Crystal & Symmetry & Case & Theory & Remark & Result \\
\hline
Y(CN$_{2}$)F & No. 11 & O-on-F substitution & r²SCAN with HSE06 band edges & further charges may be stable & zero phonon line (electron capture at charge 0) 3.56 eV; relaxation energy (electron capture at charge 0) 1.06 eV; mean phonon energy (electron capture at charge 0) 53 meV; lower bound on the Huang Rhys factor (electron capture at charge 0) 20.1; classical barrier to nonradiative capture (electron capture at charge 0) 1.47 eV; emission peak if radiative (electron capture at charge 0) 2.50 eV \\
YBiO$_{3}$ & No. 62 & F-on-O substitution, 8d: 0.18, 0.57, 0.66 & r²SCAN with HSE06 band edges & - & zero phonon line (hole capture at charge 0) 2.82 eV; relaxation energy (hole capture at charge 0) 1.46 eV; mean phonon energy (hole capture at charge 0) 36 meV; lower bound on the Huang Rhys factor (hole capture at charge 0) 40.4; classical barrier to nonradiative capture (hole capture at charge 0) 0.32 eV; emission peak if radiative (hole capture at charge 0) 1.36 eV \\
LaVO4 & P21/c & Si on V's site & r²SCAN with HSE06 band edges & further charges may be stable & zero phonon line (electron capture at charge 0) 3.69 eV; relaxation energy (electron capture at charge 0) 1.13 eV; mean phonon energy (electron capture at charge 0) 60 meV; lower bound on the Huang Rhys factor (electron capture at charge 0) 18.9; classical barrier to nonradiative capture (electron capture at charge 0) 1.46 eV; emission peak if radiative (electron capture at charge 0) 2.56 eV \\
CuAlCl4 & P-42c & Mg on Cu's site & r²SCAN with HSE06 band edges & - & zero phonon line (hole capture at charge -1) 2.84 eV; relaxation energy (hole capture at charge -1) 1.03 eV; mean phonon energy (hole capture at charge -1) 32 meV; lower bound on the Huang Rhys factor (hole capture at charge -1) 31.9; classical barrier to nonradiative capture (hole capture at charge -1) 0.79 eV; emission peak if radiative (hole capture at charge -1) 1.81 eV \\